Simulation summary

With PET-MAD-S 1.6 (machine-learned potential), we obtain for the P$_\text{Se}$ defect (6-fold site) in Ba$_{3}$MgY$_{3}$Se$_{8}$ in R$\bar{3}$m, #166 (1 in every 16 substituted) an energy of substitution of 0.54 eV.
Calculations on a neutral Y vacancy in La3YIn4 in P4/mmm (32-atom cell, from the pure elements) with PBEsol yield a defect formation enthalpy ΔH$_{f}$ of 1.52 eV.
With r2SCAN, we obtain for the Ir$_\text{Co}$ defect (site 1 of 2) in Co$_{3}$C$_{2}$Se$_{2}$O$_{10}$ in C2/m, #12 (1 in every 6 substituted) a M$_{tot}$ per cell of 14 Bohr magnetons and a largest atomic spin magnetic moment of 2.626 Bohr magnetons.
Calculations on AgBiSTe in P4/nmm, #129 with MS1 (remark: doubtful: it includes the strain energy of another functional's geometry) yield a heat of formation of -0.08 eV per atom.
With r2SCAN, we obtain for KFe$_{2}$Se$_{3}$ in Cmcm, #63 (remark: doubtful: it includes the strain energy of another functional's geometry) a heat of formation of -0.50 eV per atom.
With r2SCAN+D4, we obtain for Ga$_{6}$PSb$_{5}$ in C2, #5 (remark: doubtful: it includes the strain energy of another functional's geometry) a heat of formation of -0.24 eV per atom.
With HSE06, we obtain for the Pt$_\text{Si}^{0}$ defect (site 2 of 2) in LaThPt$_{4}$Si$_{4}$ in C2/m, #12 (30-atom supercell) a density of states N(E) averaged over approximately E$_{F}$ ± 0.4 eV of 0.399 states/eV per atom.
With HISS, we obtain for a (100)-oriented surface of BeCdSe$_{2}$ in Pmn2$_{1}$, #31 (slab thickness = 11.7 Å) a calculated E$_{g}$ of 3.37 eV.
Calculations on the Pb$_\text{Al}$ defect in Hf$_{2}$ZrAl in P4/mmm, #123 (1 in every 8 substituted) with PET-MAD-S 1.6 (machine-learned potential) yield an energy of substitution of 0.33 eV.
Calculations on HfLiAu$_{3}$Hg in Cm, #8 with HSE06 (remark: doubtful: the cell and its end members may not have kept one structure) yield an energy of mixing ΔE$_{mix}$ (reference states: HfAu$_{4}$Hg and HfLi$_{4}$Hg, both in space group C2/m) of -137.5 meV per atom.
Calculations on Zn6Hg2S6TeSe in Imm2 with HSE06 yield a mean atomic volume of 22.8 Å³/atom.
With LDA, we obtain for a (100)-oriented surface of GaBi$_{2}$ in I4/mmm, #139 (slab thickness = 9.3 Å) a density of states N(E) averaged over approximately E$_{F}$ ± 0.2 eV of 0.487 states/eV per atom.
With HSE06, we obtain for a film with its surfaces parallel to the (11$\bar{2}$0) planes of In$_{2}$AuCoSb$_{2}$ (around 9 Å in thickness, indices relative to the ordered structure's axes, outermost In exchanged for Ag) (remark: doubtful) a WF of 4.61 eV.
With MS-PBEl, we obtain for ordered Mg$_{0.5}$Cd$_{0.5}$S$_{0.5}$Se$_{0.5}$ in P4/mmm, #123 a density of states N(E) averaged over approximately E$_{F}$ ± 0.4 eV of 0.110 states/eV per atom.
With PET-OMAD-S (machine-learned potential), we obtain for a (100)-oriented surface of Pd$_{2}$Au$_{2}$Ag$_{3}$ in C2/m, #12 (slab thickness = 8.8 Å) a surface formation energy of 1.54 J m⁻².
With r2SCAN, we obtain for a (11$\bar{2}$0)-oriented surface of KNaPH in P3m1, #156 (slab thickness = 14.9 Å) an E$_{vac}$ − E$_{CBM}$ of 1.58 eV.